Formula; Case; Method; Remark; Result
surface reaction BCl(ads) → B(ads) + Cl(ads) on Cu(111); -; harmonic transition-state theory on optB88-vdW//rev-vdW-DF2; the same calculation in rev-vdW-DF2 missed its lab check on barriers; "log10 of the rate constant of the forward reaction in s⁻¹ at 200 °C -4.5; log10 of the rate constant of the forward reaction in s⁻¹ at 300 °C -1.5; log10 of the rate constant of the forward reaction in s⁻¹ at 400 °C 0.6; log10 of the reverse rate coefficient in s⁻¹ per surface site at 300 °C, for unit coverages of the reacting species 8.2"
surface step WBr5* + H* ⟶ WBr4* + HBr* on tetragonal WSi2(112) terminated by Si; -; harmonic transition-state theory on r2SCAN+rVV10//rev-vdW-DF2; the same calculation in rev-vdW-DF2 missed its lab check on barriers; "base-10 logarithm of the per-site forward rate constant in s⁻¹ at 200 °C and unit coverages -9.5; base-10 logarithm of the per-site forward rate constant in s⁻¹ at 300 °C and unit coverages -5.5; base-10 logarithm of the per-site forward rate constant in s⁻¹ at 400 °C and unit coverages -2.6"
TiF* dissociation to Ti* and F* on the Al-terminated Al3Ti(110) surface; -; harmonic transition-state theory on r2SCAN+rVV10//rev-vdW-DF2; the same calculation in rev-vdW-DF2 missed its lab check on barriers; "log10 of the rate constant of the forward reaction in s⁻¹ at 200 °C 0.0; log10 of the rate constant of the forward reaction in s⁻¹ at 300 °C 2.1; log10 of the rate constant of the forward reaction in s⁻¹ at 400 °C 3.6; log10 of the reverse rate coefficient in s⁻¹ per surface site at 300 °C, for unit coverages of the reacting species 10.7"
the reaction CH3CCHCCH* → CH2CCHCCH* + H* on Mo(321); -; harmonic transition-state theory on rev-vdW-DF2; this method missed its lab check on barriers; "log10 of the rate constant of the forward reaction in s⁻¹ at 200 °C 9.0; log10 of the rate constant of the forward reaction in s⁻¹ at 300 °C 9.6; log10 of the rate constant of the forward reaction in s⁻¹ at 400 °C 10.1; log10 of the reverse rate coefficient in s⁻¹ per surface site at 300 °C, for unit coverages of the reacting species 7.0"
reaction Ir(hfac)(CO)2* + O* → Ir(CO)2* + CF3C(O)2CHC(CF3)O* on Ir(111); hfac: hexafluoroacetylacetonate; harmonic transition-state theory on optB88-vdW//rev-vdW-DF2; "the same calculation in rev-vdW-DF2 missed its lab check on barriers; only an estimate, as no saddle converged"; "base-10 logarithm of the per-site forward rate constant in s⁻¹ at 200 °C and unit coverages -7.9; base-10 logarithm of the per-site forward rate constant in s⁻¹ at 300 °C and unit coverages -3.9; base-10 logarithm of the per-site forward rate constant in s⁻¹ at 400 °C and unit coverages -1.1; log10 of the reverse rate coefficient in s⁻¹ per surface site at 300 °C, for unit coverages of the reacting species -1.9"
the reaction CH3C(CH2)(CH3)N* → CH3C(CH2)CH3* + N* on Mo/N-terminated β-Mo2N(001); -; harmonic transition-state theory on RPBE//rev-vdW-DF2; -; "log10 of the rate constant of the forward reaction in s⁻¹ at 200 °C 6.4; log10 of the rate constant of the forward reaction in s⁻¹ at 300 °C 7.8; log10 of the rate constant of the forward reaction in s⁻¹ at 400 °C 8.7; log10 of the reverse rate coefficient in s⁻¹ per surface site at 300 °C, for unit coverages of the reacting species 4.2"
surface reaction CH2CCH2(ads) + O(ads) → CH2CCH(ads) + OH(ads) on Ru(0001); -; harmonic transition-state theory on optB88-vdW//rev-vdW-DF2; the same calculation in rev-vdW-DF2 missed its lab check on barriers; "base-10 logarithm of the per-site forward rate constant in s⁻¹ at 200 °C and unit coverages -1.8; base-10 logarithm of the per-site forward rate constant in s⁻¹ at 300 °C and unit coverages 0.8; base-10 logarithm of the per-site forward rate constant in s⁻¹ at 400 °C and unit coverages 2.6; log10 of the reverse rate coefficient in s⁻¹ per surface site at 300 °C, for unit coverages of the reacting species 3.0"
breakdown of COH already adsorbed on cobalt (0001) into OH* and adsorbed C; -; harmonic transition-state theory on r2SCAN+rVV10//rev-vdW-DF2; the same calculation in rev-vdW-DF2 missed its lab check on barriers; "log10 of the rate constant of the forward reaction in s⁻¹ at 200 °C -4.7; log10 of the rate constant of the forward reaction in s⁻¹ at 300 °C -1.8; log10 of the rate constant of the forward reaction in s⁻¹ at 400 °C 0.3; log10 of the reverse rate coefficient in s⁻¹ per surface site at 300 °C, for unit coverages of the reacting species -2.4"
*SiCl2SiCl3 → *SiCl3 + *SiCl2 on the Si-terminated (111) facet of C54-TiSi2; -; harmonic transition-state theory on r2SCAN+rVV10//rev-vdW-DF2; the same calculation in rev-vdW-DF2 missed its lab check on barriers; "log10 of the rate constant of the forward reaction in s⁻¹ at 200 °C 6.5; log10 of the rate constant of the forward reaction in s⁻¹ at 300 °C 7.6; log10 of the rate constant of the forward reaction in s⁻¹ at 400 °C 8.3; log10 of the reverse rate coefficient in s⁻¹ per surface site at 300 °C, for unit coverages of the reacting species 5.4"
the reaction SiCl2I* → SiCl2* + I* on Ru/Si-terminated CsCl-type RuSi(110); -; harmonic transition-state theory on r2SCAN+rVV10//rev-vdW-DF2; "the same calculation in rev-vdW-DF2 missed its lab check on barriers; the saddle has no imaginary mode on a rigid slab"; "log10 of the rate constant of the forward reaction in s⁻¹ at 200 °C 10.5; log10 of the rate constant of the forward reaction in s⁻¹ at 300 °C 10.9; log10 of the rate constant of the forward reaction in s⁻¹ at 400 °C 11.2; log10 of the reverse rate coefficient in s⁻¹ per surface site at 300 °C, for unit coverages of the reacting species 9.1"
the reaction CF3CCHC(CF3)O* → CF3CCHC(CF2)O* + F* on Al-terminated θ-CuAl2(001); -; harmonic transition-state theory on RPBE//rev-vdW-DF2; the surface itself rearranges; "log10 of the rate constant of the forward reaction in s⁻¹ at 200 °C 9.7; log10 of the rate constant of the forward reaction in s⁻¹ at 300 °C 10.3; log10 of the rate constant of the forward reaction in s⁻¹ at 400 °C 10.8"
the reaction Co(CH2CHCH2)(CO)* → Co(CO)* + CH2CHCH2* on Co/Si-terminated CoSi(100) precovered with 12.8 Si per nm²; 1.17 nm² cell; harmonic transition-state theory on optB88-vdW//rev-vdW-DF2; "the same calculation in rev-vdW-DF2 missed its lab check on clean surfaces' barriers; the surface itself rearranges; the layer rearranges into a higher form than its reference, and a lower one may exist"; "log10 of the rate constant of the forward reaction in s⁻¹ at 200 °C 2.8; log10 of the rate constant of the forward reaction in s⁻¹ at 300 °C 4.7; log10 of the rate constant of the forward reaction in s⁻¹ at 400 °C 6.0; log10 of the reverse rate coefficient in s⁻¹ per surface site at 300 °C, for unit coverages of the reacting species -1.7"
elementary step NH2* → NH* + H* on NH-precovered Rh(111) (6.0 NH/nm²); 1.01 nm² cell; harmonic transition-state theory on rev-vdW-DF2; this method missed its lab check on clean surfaces' barriers; "log10 of the rate constant of the forward reaction in s⁻¹ at 200 °C 1.5; log10 of the rate constant of the forward reaction in s⁻¹ at 300 °C 3.6; log10 of the rate constant of the forward reaction in s⁻¹ at 400 °C 5.1; log10 of the reverse rate coefficient in s⁻¹ per surface site at 300 °C, for unit coverages of the reacting species 2.9"
SiH3* → SiH2* + H* on the Si-terminated (10-11) surface of hexagonal MoSi2; -; harmonic transition-state theory on RPBE//rev-vdW-DF2; -; "log10 of the rate constant of the forward reaction in s⁻¹ at 200 °C 12.7; log10 of the rate constant of the forward reaction in s⁻¹ at 300 °C 12.7; log10 of the rate constant of the forward reaction in s⁻¹ at 400 °C 12.7; log10 of the reverse rate coefficient in s⁻¹ per surface site at 300 °C, for unit coverages of the reacting species 9.1"
the reaction Si3H8* + Cl* → SiH3SiH2SiH2* + HCl* on Si-terminated CoSi2(111); -; harmonic transition-state theory on RPBE//rev-vdW-DF2; "an adsorbed state has a lower form, perhaps behind a barrier; a lower path, on which other bonds change too, may exist; a lower minimum lies just before the saddle; DFT didn't follow the whole path"; "base-10 logarithm of the per-site forward rate constant in s⁻¹ at 200 °C and unit coverages 2.1; base-10 logarithm of the per-site forward rate constant in s⁻¹ at 300 °C and unit coverages 3.8; base-10 logarithm of the per-site forward rate constant in s⁻¹ at 400 °C and unit coverages 5.1"
elementary step MoOCl* + * → MoCl* + O* on Mo5Si3(110) with Si termination; -; harmonic transition-state theory on optB88-vdW//rev-vdW-DF2; "the same calculation in rev-vdW-DF2 missed its lab check on barriers; the saddle has no imaginary mode on a rigid slab"; "log10 of the rate constant of the forward reaction in s⁻¹ at 200 °C 11.4; log10 of the rate constant of the forward reaction in s⁻¹ at 300 °C 11.7; log10 of the rate constant of the forward reaction in s⁻¹ at 400 °C 12.0; log10 of the reverse rate coefficient in s⁻¹ per surface site at 300 °C, for unit coverages of the reacting species 8.6"
bond cleavage in CCCHCC* yielding CHCC* and C2* on the Sc/Si-terminated (010) facet of ScSi (axes chosen so that c < a < b); -; harmonic transition-state theory on optB88-vdW//rev-vdW-DF2; the same calculation in rev-vdW-DF2 missed its lab check on barriers; "log10 of the rate constant of the forward reaction in s⁻¹ at 200 °C 1.0; log10 of the rate constant of the forward reaction in s⁻¹ at 300 °C 3.1; log10 of the rate constant of the forward reaction in s⁻¹ at 400 °C 4.6"
elementary step TiI2* → TiI* + I* on the Al-terminated (110) surface of γ-TiAl; -; harmonic transition-state theory on optB88-vdW//rev-vdW-DF2; the same calculation in rev-vdW-DF2 missed its lab check on barriers; "log10 of the rate constant of the forward reaction in s⁻¹ at 200 °C 4.6; log10 of the rate constant of the forward reaction in s⁻¹ at 300 °C 6.0; log10 of the rate constant of the forward reaction in s⁻¹ at 400 °C 6.9; log10 of the reverse rate coefficient in s⁻¹ per surface site at 300 °C, for unit coverages of the reacting species 11.3"
the reaction cyclo[CH(SiI2)CHCHCHCH]* → cyclo[CH(SiI)CHCHCHCH]* + I* on Si-terminated TaSi2(10-12); -; harmonic transition-state theory on r2SCAN+rVV10//rev-vdW-DF2; "the same calculation in rev-vdW-DF2 missed its lab check on barriers; the surface itself rearranges"; "log10 of the rate constant of the forward reaction in s⁻¹ at 200 °C 11.0; log10 of the rate constant of the forward reaction in s⁻¹ at 300 °C 11.3; log10 of the rate constant of the forward reaction in s⁻¹ at 400 °C 11.5; log10 of the reverse rate coefficient in s⁻¹ per surface site at 300 °C, for unit coverages of the reacting species 6.9"
surface reaction SiCH3* → CH3* + Si* on the Si-terminated NbSi2(10-12) surface; -; harmonic transition-state theory on RPBE//rev-vdW-DF2; the surface itself rearranges; "log10 of the rate constant of the forward reaction in s⁻¹ at 200 °C -6.5; log10 of the rate constant of the forward reaction in s⁻¹ at 300 °C -3.2; log10 of the rate constant of the forward reaction in s⁻¹ at 400 °C -0.9; log10 of the reverse rate coefficient in s⁻¹ per surface site at 300 °C, for unit coverages of the reacting species 0.5"
dissociation of adsorbed AlI3 into adsorbed AlI2 and I on Al/Ni-terminated NiAl(110) with 12.8 preadsorbed Al atoms per nm²; 0.94 nm² cell; harmonic transition-state theory on optB88-vdW//rev-vdW-DF2; "the same calculation in rev-vdW-DF2 missed its lab check on clean surfaces' barriers; may be too fast, as any rise to the separated fragments isn't counted"; "log10 of the rate constant of the forward reaction in s⁻¹ at 200 °C 9.7; log10 of the rate constant of the forward reaction in s⁻¹ at 300 °C 10.2; log10 of the rate constant of the forward reaction in s⁻¹ at 400 °C 10.5; log10 γ at 300 °C, γ = reaction probability per gas-surface collision 0.0"
reaction NiCp(NO)* → Ni(NO)* + (Cp)* on Ni-terminated δ-Ni2Si(100) (axes b < a < c); -; harmonic transition-state theory on r2SCAN+rVV10//rev-vdW-DF2; the same calculation in rev-vdW-DF2 missed its lab check on barriers; "log10 of the rate constant of the forward reaction in s⁻¹ at 200 °C 0.5; log10 of the rate constant of the forward reaction in s⁻¹ at 300 °C 2.7; log10 of the rate constant of the forward reaction in s⁻¹ at 400 °C 4.3; log10 of the reverse rate coefficient in s⁻¹ per surface site at 300 °C, for unit coverages of the reacting species 3.9; log10 γ at 300 °C, γ = reaction probability per gas-surface collision 0.0"
conversion of SiF* + H* to HF* + Si* over PtSi(011) with Si termination (b the shortest axis, c the longest); -; harmonic transition-state theory on r2SCAN+rVV10//rev-vdW-DF2; the same calculation in rev-vdW-DF2 missed its lab check on barriers; "base-10 logarithm of the per-site forward rate constant in s⁻¹ at 200 °C and unit coverages -9.6; base-10 logarithm of the per-site forward rate constant in s⁻¹ at 300 °C and unit coverages -5.6; base-10 logarithm of the per-site forward rate constant in s⁻¹ at 400 °C and unit coverages -2.8; log10 of the reverse rate coefficient in s⁻¹ per surface site at 300 °C, for unit coverages of the reacting species 11.1"
elementary step CH3NCH2* + * → CH3NCH* + H* on RuAl(100) with Al termination; -; harmonic transition-state theory on optB88-vdW//rev-vdW-DF2; the same calculation in rev-vdW-DF2 missed its lab check on barriers; "log10 of the rate constant of the forward reaction in s⁻¹ at 200 °C 9.4; log10 of the rate constant of the forward reaction in s⁻¹ at 300 °C 10.1; log10 of the rate constant of the forward reaction in s⁻¹ at 400 °C 10.6; log10 of the reverse rate coefficient in s⁻¹ per surface site at 300 °C, for unit coverages of the reacting species 9.3; log10 γ at 300 °C, γ = reaction probability per gas-surface collision 0.0"